DyCu₂Si₂ (I4/mmm, tetragonal)
functional: GGA-PBEsol
300 K nanowire resistivity for a square cross section 8 nm on a side: 25.6 micro-ohm cm

trigonal Li$_{2}$MgHfNb$_{2}$W$_{3}$O$_{18}$ (P3, trigonal)
functional: r²SCAN
magnetic moment: 0.00 μB/atom

tetragonal trinickel phosphide
functional: r²SCAN
magnetic moment: 0.00 μB/atom

monoclinic Te$_{7}$S$_{2}$ (C2, monoclinic), temperature: 300, bands: hse06, carriers: holes, doping: 19
functional: AMSET without the carriers' screening of phonons (r2SCAN's bands fitted to HSE06's, with spin-orbit coupling)
POP share of the total hole scattering rate at 300 K (pure crystal): 55 %
Fröhlich scattering rate for holes in the pristine material at 300 K: 35.2 per ps
p-type Seebeck coefficient S (10¹⁹ cm⁻³, 300 K, AMSET): 355 uV/K

orthorhombic intermetallic Ca$_{7}$YPd$_{8}$ (Pmm2, orthorhombic)
functional: r²SCAN
magnetic moment: 0.00 μB/atom

(010)-oriented orthorhombic intermetallic SrAuIn$_{4}$ surface (Cmcm, orthorhombic)
functional: r²SCAN
surface energy γ: 0.64 J/m²

Li4RuSi (P4/nmm)
functional: r²SCAN
K$_{0}$: 40 GPa

orthorhombic Sc$_{4}$Sb$_{3}$Te (Cmmm, orthorhombic)
functional: r2SCAN+rVV10
cell volume per atom: 25.1 A^3/atom

Ca2Y2TeSe3 (R-3m)
functional: r²SCAN
shear modulus μ: 32 GPa
elastic modulus: 82 GPa

orthorhombic Si$_{3}$O$_{6}$S (Cmm2, orthorhombic)
functional: r2SCAN+rVV10
shear modulus μ: 27 GPa
elastic modulus: 61 GPa

AcN (Fm-3m)
functional: HSE
calculated smallest valence-to-conduction band separation at the same k-point: 0.50 eV
calculated band gap including spin-orbit coupling: 0.24 eV
D$_{calc}$: 9.56 g/cm³
decomposition energy (negative if stable): 22 meV/atom

monoclinic La$_{2}$Sc$_{3}$S$_{6}$ (lanthanum scandium sulfide) (C2/m, monoclinic)
functional: r2SCAN, from the optical spectrum
ω$_{p}$,intra: 3.87 eV

tetragonal Rb$_{4}$CaP (rubidium calcium phosphide) (P4/nmm, tetragonal)
functional: r²SCAN
D$_{calc}$: 1.86 g/cm³
cohesive energy per atom: 1.86 eV per atom

rhombohedral AgBiTi$_{2}$O$_{6}$ (silver bismuth titanium oxide) (R3, rhombohedral)
functional: HSE
calculated energy gap: 3.65 eV

filled skutterudite LaFe$_{4}$P$_{12}$, wavelength: 633, thickness: 10
functional: r2SCAN, from the optical spectrum
ω$_{p}$,intra: 1.60 eV

tetragonal ordered Mg$_{0.5}$Zn$_{0.5}$Te (P$\bar{4}$m2, tetragonal), temperature: 300
functional: Boltzmann equation in PET-MAD, on a structure that the potential relaxed and DFT didn't
direction-averaged lattice thermal conductivity at 300 K from the phonon BTE with a machine-learning interatomic potential: 14.73 W m-1 K-1
lattice thermal conductivity along the most conductive direction at 300 K from the Boltzmann transport equation with a machine-learned potential: 15.68 W m-1 K-1
smallest eigenvalue of κ$_{lat}$ (ML potential, phonon BTE, T = 300 K): 12.84 W m-1 K-1
κ$_{L}$ anisotropy (max/min) at 300 K from the phonon BTE with an ML potential: 1.22
MLIP-BTE average κ$_{lat}$ at 300 K with no isotope scattering: 15.37 W m-1 K-1
mean relative phonon linewidth at 300 K (BTE, machine-learning potential): 0.82 %